Computed values

Compound  Symmetry  Theory  Refractive index at 589 nm (across c)  Refractive index at 589 nm (along c)
NaCeBe2H8  R-3  r2SCAN shifted to the HSE06 gap  1.88  1.82